Compound, Symmetry, System, Method, Remark, Result
the transition state of the gas-phase reaction Si(CH3)3(OCH3) + Si(OOH)(OSiH3)3 → Si(CH3)3(OOSi(OSiH3)3) + CH3OH, -, singlet path; second reactant: a molecular model of a hydroperoxide; surface modeled: silica, ωB97X-D3(BJ), -, imaginary-mode wavenumber (magnitude) 238 1/cm; total Hirshfeld charge of the reactant 1 fragment 0.23 e
β-Si3N4 (0001) surface without adsorbates, -, "surface Si atom (bonded to 3 N, and to N of the adsorbate; 0.2 Å below the adsorbate-free surface's top heavy atom) beside intact adsorbed HNMe2, coverage 0.67 per nm²", HSE06 ΔSCF on r2SCAN+rVV10 geometries, "its lab check passed, but had no case like this; the surface is metastable, as it has a lower form", Si 2p3/2 XPS binding energy referred to the vacuum level of the surface before adsorption and calibrated to a single measured peak 106.90 eV; Si 2p3/2 binding energy shift relative to the substrate peak 0.09 eV
amorphous In-Ga-O with In:Ga = 1:1, -, "Ga atom (bonded to 4 O; 3.23 Å from the defect) at interstitial H (charge -1; as a hydroxyl; nearest metals Ga at 2.4 Å, Ga at 2.4 Å, Ga at 2.6 Å, In at 2.9 Å and In at 3.1 Å)", r2SCAN, "such values missed their lab check; a learned potential made the glass; it may ionize in a larger cell; metals trap two of the electrons, and in HSE06 such forms are almost never as stable as charge +1; includes a lasting rearrangement of the glass", ⁷¹Ga quadrupole coupling constant (C_Q) 41.4 MHz; EFG tensor asymmetry 0.67
"the aqueous conversion of [Y(SO4)(H2O)7]⁺ (square antiprismatic, singlet, ligand bound by 1 sulfuryl O) to [Y(SO4)(H2O)8]⁺ (tricapped trigonal prismatic, singlet, ligand bound by 1 sulfuryl O)", -, "balanced by liquid water; ligand, in any protonation state: sulfate", ωB97M-V/SMD//B3LYP-D4 with 12 explicit outer waters and a learned potential's vibrations, not checked against measurements; unsure by about 10 kJ/mol, standard free energy change ΔG° at 25 °C 15.0 kJ mol⁻¹
clean Ru(0001) surface, -, "band of the C-H stretch of CH3 bonded to N (the lower in wavenumber of 2 such; 2 modes per cell) at the reacting site before the step NMe2* + H* → HNMe2 (earlier: HNMe2 dissociates at a bond to H), 1.0 nm² cell", PBEsol, such values missed their lab check in r2SCAN+rVV10, intensity-weighted band centre (harmonic) 2644 1/cm
CH2CHOH_ads on rhodium (111), -, -, rev-vdW-DF2, this method missed its lab check on binding energies, harmonic Gibbs free energy of adsorption at 10 Pa and 200 °C -0.01 eV; harmonic Gibbs free energy of adsorption at 10 Pa and 300 °C 0.26 eV; harmonic Gibbs free energy of adsorption at 10 Pa and 400 °C 0.53 eV
adsorbed atomic Ta on Al-terminated Al3Ta(110), -, -, rev-vdW-DF2, -, "q_ads (Bader) -0.43 e; work-function difference between the surface with and without the adsorbate, one adsorbate per 1.4 nm² 0.08 eV; highest harmonic wavenumber of the adsorbate 155 1/cm"
3C-SiC (F-43m) with Ga on 3.7% of the C sites (1.8×10²¹ cm⁻³), -, "periodic array of neutral dopants, at the undoped r2SCAN lattice, no spin-orbit coupling", HSE06 on r2SCAN geometries, not checked against measurements; the valence band edge is ill-defined, theoretical mean energy of the lowest minority-spin impurity band in the gap (above the valence band edge) 0.63 eV; theoretical bottom of the lowest minority-spin impurity band in the gap (above the valence band edge) 0.39 eV; theoretical top of the lowest minority-spin impurity band in the gap (above the valence band edge) 2.02 eV; occupancy of the lowest minority-spin impurity band in the band gap 88 %; share on Ga of the lowest minority-spin impurity band in the gap 36 %; fraction of the lowest minority-spin in-gap impurity band localized on the neighbors of Ga 31 %
reaction CaH2(g) + e⁻ → CaH⁺(g) + H⁻(g) + e⁻, -, -, PBE0-D3(BJ)//ωB97X-D3(BJ), not checked against measurements, 0 K thermochemical threshold energy 7.46 eV
organosilicate glass (SiCOH) with one methyl group to each Si (modelled as Si22C22O33H66), -, "reaction Si-O + HF → Si-F + H-O of one molecule with one Si-O bond, at one 1.63 Å bond picked as typical, with the attacked Si bonded to 3 O and 1 C, and the leaving O to 2 Si at an angle of 148° to the bond", r2SCAN+rVV10, not checked against measurements; the glass is a bond-switching model, insertion energy of the intact molecule from the gas phase to a site beside the bond in the empty glass -0.43 eV
"bare, unpassivated (110) RuAl", -, "surface Ru atom (bonded to H, 6 Al and 4 Ru, and to C of the adsorbate; 0.1 Å above the adsorbate-free surface's top heavy atom) beside reacted SiMe3F (split into C2H6FSi (on Ru) and CH3 (on Ru)), coverage 1.00 per nm²", r2SCAN+rVV10, other products may be lower, length of the Ru–H bond 1.81 Å; shortest Ru–Al bond 2.56 Å; maximum bond distance r_max(Ru–Al) 2.66 Å; minimum bond distance r_min(Ru–Ru) 2.85 Å; d_max(Ru–Ru) 3.03 Å; Ru(surface)-C(adsorbate) bond distance 2.29 Å
reaction Cu(acac)2(g) + 28/9 Al(CH3)3(g) → CuAl2(s) + 10/9 Al(acac)(CH3)2(g) + 8/9 CH2CCHCCH(g) + 16/9 CO(g) + 4/3 H2(g) + 16/3 CH4(g), -, acac: acetylacetonate, ωB97M(2) with measured sublimation enthalpies and rev-vdW-DF2's formation energy of the solid, the same calculation in ωB97M-V missed its lab check, ΔH_298K for the reaction -0.77 eV
amorphous In-Zn-O with In:Zn = 1:5, -, "In atom (bonded to 5 O; 2.60 Å from the defect) at interstitial H (charge -1; as a hydroxyl; nearest metals Zn at 2.4 Å, Zn at 2.5 Å, In at 2.6 Å, Zn at 2.7 Å and In at 2.9 Å)", HSE06 on r2SCAN geometries, "such values missed their lab check, which had only other elements; a learned potential made the glass; it may ionize in a larger cell; metals trap two of the electrons, and in HSE06 such forms are almost never as stable as charge +1", indium-115 quadrupolar coupling C_Q 191 MHz
P(OMe)3 adsorbed on bare Cu(111), -, "coverage 1.14 per nm², intact", rev-vdW-DF2, the same calculation in r2SCAN+rVV10 missed its lab check, "energy of adsorption, negative when adsorption is favorable -1.34 eV"
isolated slab with 6 metal-atom layers built from bulk ferroelectric Pca21 HfO2 in the (010) orientation, -, "polar axis c, at -1.5% biaxial strain, bare", HSE06 on r2SCAN+rVV10 geometries, not checked against measurements; the k-mesh can miss a band edge, ionisation energy (mean of both faces) 8.29 eV; electron affinity referenced to the mean vacuum level of the two surfaces 3.09 eV; theoretical bandgap energy (counting any surface states) 5.20 eV
the gas-phase dissociative electron attachment e⁻ + TiF4(PMe3) → TiF3(PMe3) + F⁻, -, -, PBE0-D3(BJ)//ωB97X-D3(BJ), not checked against measurements, 0 K thermochemical threshold energy 1.98 eV
adsorbate-free Si(001)-(2×1), -, "reaction SiH2Cl2(g) → SiHCl2* + H* (dissociative adsorption; SiHCl2 goes to the C atom and H to the Si atom) at the two atoms of one dimer (bare Si and bare C), 2.36 nm² cell", RPBE//r2SCAN+rVV10, not checked against measurements, "adsorption energy prior to reaction, negative for binding 0.31 eV; energy of reaction, from isolated reactants to product -1.61 eV"
"metal-insulator-metal stack (amorphous SiO2, TiN(001) electrodes, O excess of 1.7 atoms/nm²)", -, O atom (bonded to 2 Si at 1.62 to 1.71 Å with an angle of 96°; 2.6 Å from the defect's centre; 3.8 Å into the amorphous SiO2 from the electrode's outer plane) at interstitial O (2.0 Å into the amorphous SiO2 from the electrode's outer plane) in a stack, r2SCAN ΔSCF, atoms' shifts narrowly missed their lab check; one small model of the interface; the shift's zero is unsure by a few tenths of an eV, O 1s XPS peak shift toward higher binding energy relative to the mean line of defect-free a-SiO2 at 3–5.5 Å from the metal -1.40 eV
amorphous In-Ga-Zn oxide (In:Ga:Zn = 2:3:1), -, "In atom (bonded to 6 O; 3.72 Å from the defect) at an O vacancy (charge +2; the missing O was bonded to 2 Ga and 1 Zn; nearest metals Zn at 1.6 Å, Ga at 2.4 Å, Ga at 2.7 Å, Zn at 3.5 Å and Ga at 3.5 Å)", r2SCAN, "not checked against measurements; a learned potential made the glass; without the cell's charged background, about 0.2 eV higher per unit of positive charge; with the core hole its sign may differ", "ΔE_B(In 1s, initial state) with respect to the pristine-film In average 0.08 eV; ΔE_B(In 1s, initial state) with respect to the same site in the defect-free cell 0.14 eV"
the reaction 3 Al(CH3CH(CH2)CH3)3(g) + Ti(C6H6)2(g) → Al3Ti(s) + 2 C6H6(g) + 9 CH3C(CH2)CH3(g) + 9/2 H2(g), -, -, ωB97M(2) with measured sublimation enthalpies and rev-vdW-DF2's formation energy of the solid, the same calculation in ωB97M-V missed its lab check, ΔH_298K for the reaction 4.55 eV
gas-phase DEA channel MgH(OH) + e⁻ → MgH + OH⁻, -, -, r2SCAN-D4//ωB97X-D3(BJ), not checked against measurements, 0 K thermochemical threshold energy 2.93 eV
gas-phase cleavage of the parent ion SnCl3⁺ into the fragment ion SnCl2⁺ and atomic Cl, -, -, ωB97M-V//ωB97X-D3(BJ), not checked against measurements, dissociation energy at 0 K 3.12 eV
H/W(110) with 4.7 H atoms nm⁻² adsorbed on the originally clean surface, -, 0.85 nm² cell, rev-vdW-DF2//r2SCAN+rVV10, r2SCAN+rVV10 missed its lab check on level shifts, φ 4.91 eV; work function change upon surface modification -0.09 eV
β-Ga2O3, C2/m, "Au migration by the interstitial mechanism, path: the lowest for long-range travel along one line, charge +1", r2SCAN, not checked against measurements, "migration energy 0.70 eV; pressure derivative of the migration barrier, dE_m/dP 0.3 Å³; strain derivative of the migration barrier for biaxial strain in the (001) plane (tensile positive) 18 meV/%; strain derivative of the migration barrier for uniaxial stress along [100] (tensile strain positive) -21 meV/%"
Cu lattice-matched in-plane to an W(110) substrate, -, -, r2SCAN+rVV10, this method missed its lab check on wetting, "layer 1 addition energy per atom, relative to the equilibrium bulk metal (negative: wets) -0.25 eV; energy cost per atom of growing monolayer 2 from strain-free bulk metal 0.09 eV; energy cost per atom of growing monolayer 3 from strain-free bulk metal 0.22 eV; energy per unit area to cover the bare substrate with one monolayer taken from the bulk metal -0.58 J/m^2; binding energy per atom of the first monolayer relative to free atoms (positive = bound) 4.39 eV; energy of the substrate-capped first monolayer relative to the uncapped overlayer, per film atom 1.42 eV"
a shorted capacitor of wurtzite AlN (0001) between Rh(001) electrodes, -, "8 cation planes thick, fcc Rh strained to fit the film, abrupt single-domain model", PBEsol on r2SCAN+rVV10 geometries, not checked against measurements, normal component of the electric field within the film (negative if directed against the polarisation) -0.4 MV/cm
Ni2Si, No. 62, "Si_Ni–Ni_i complex, lowest such form found", r2SCAN, -, "point-defect relaxation volume from a 144-site supercell calculation 17.5 Å³; Q_Bader(Si), antisite 0.93 e; Bader charge on the interstitial Ni atom -1.43 e"
"ScF3(100), fivefold site", -, "reaction Sc(PMe3)* + PMe3(g) → Sc(PMe3)2* at a top Sc atom (originally bonded to 5 F), 1.62 nm² cell", HSE06-D3(BJ)//r2SCAN+rVV10, not checked against measurements; a state may be metastable; includes a rearrangement of the surface, ΔE_uptake of the ligand 1.02 eV
"dehydrated amorphous SiO2 with 1.4 free OH groups per nm² and strained, exposed Si atoms", -, "reaction O-H* + SiHCl3 → O-SiHCl2* + HCl, 1.45 nm² cell, gas at 10 Pa", transition-state theory on HSE06-D3(BJ)//r2SCAN+rVV10, r2SCAN+rVV10 missed its lab check on sticking probabilities; a higher saddle may lie on the way; one patch of a glass that a learned potential made; the slab has a lower form; with estimated vibrations, "lg(r_net / s⁻¹) per site, competing pathways excluded, T = 150 °C -4.1; lg(r_net / s⁻¹) per site, competing pathways excluded, T = 250 °C -3.4; lg(r_net / s⁻¹) per site, competing pathways excluded, T = 350 °C -2.9; lg(r_net / s⁻¹) per site, competing pathways excluded, T = 450 °C -2.5"
zincblende Si0.5Ge0.5, -, "(V_Si–H_i) defect complex, an ordered alloy, charge -2, spin 1/2, about Cs symmetry, nucleus: Si with 4 Ge at 2.40 Å, 6.22 Å from the atom with the most spin, mean of 2 alike", r2SCAN on HSE06 geometries, the isotropic part lacks core polarization, ²⁹Si isotropic hyperfine coupling constant -7.46 MHz; b(²⁹Si) (A∥ = a + 2b) -0.98 MHz
a-AlOF, -, "reaction Al(hfac)2* + F* → Al vacancy + AlF(hfac)2(g) at a top Al atom (originally bonded to 4 F and 2 O), in a rebuilt form of the surface, 1.39 nm² cell", RPBE//r2SCAN+rVV10, not checked against measurements; a state may be metastable; one site of one small amorphous model, ΔE_des of the etch product 0.09 eV
the reaction SiHF3* → SiHF2* + F* on tetragonal MoSi2(112), -, -, non-spin-polarized r2SCAN+rVV10//rev-vdW-DF2 in VASP, the same calculation in rev-vdW-DF2 missed its lab check; these minima needn't be the lowest, "E_a,fwd (from the adjacent pre-TS minimum) 0.768 eV; transition-state energy relative to the local minimum just after it on the reaction path 0.900 eV"